Calculated properties

gaseous Zr(OMe)4(NHMe2), name: (dimethylamine)tetramethoxozirconium
functional: r2SCAN-D4//ωB97X-D3(BJ)
remark: not checked against measurements; DFT may falsely share the charge between the ion's pieces
adiabatic ionisation potential (AIP) for forming the cation as weakly bound fragments: 7.44 eV

gaseous Hf(SiH3)(NMe2)2, name: bis(dimethylamido)(silyl)hafnium
functional: ωB97M-V//ωB97X-D3(BJ)
remark: not checked against measurements
adiabatic ionisation potential (AIP): 5.70 eV

gaseous AlCl(NMe2)2, name: chlorobis(dimethylamido)aluminium
functional: CCSD(T)//ωB97X-D3(BJ)
remark: not checked against measurements
adiabatic ionisation potential (AIP): 8.01 eV
electron affinity (adiabatic): 0.22 eV
anion VDE: 1.45 eV